DFT results

smithsonite (zinc(II) carbonate), at 1.5 GPa by DD-RSH-CAM => calculated smallest valence-to-conduction band gap at the same k-point 9.328 eV